First-principles data

Q: What does PBEsol on HSE06 geometries give for In on Si's site next to interstitial Cr in diamond cubic Si (space group Fd-3m) (charge +1, spin 2, about Cs symmetry, nucleus: Si with 4 Si at 2.33 to 2.36 Å, 4.89 Å from the atom with the most spin)?
A: The net spin on the atom (in its Voronoi cell) is 0.029 electrons.

Q: What does r2SCAN on HSE06 geometries give for Rh on Hf's site in monoclinic HfO2 (space group P21/c) (charge -2, spin 1/2, about C1 symmetry, nucleus: O with 3 Hf at 2.08 to 2.14 Å, 2.54 Å from the atom with the most spin)?
A: The net spin on the atom (in its Voronoi cell) is 0.040 electrons.

Task: estimate the PBEsol on HSE06 geometries result for a vanadium atom occupying a Si lattice site next to interstitial F in 4H-carborundum (4H polytype, charge -1, spin 1/2, on the hexagonal site of Si, about Cs symmetry, nucleus: Si with 4 C at 1.84 to 1.89 Å, 3.11 Å from the atom with the most spin, mean of 2 alike) (remark: a mean over unlike nuclei or directions).
Answer: net spin on the atom (in its Voronoi cell) 0.005 electrons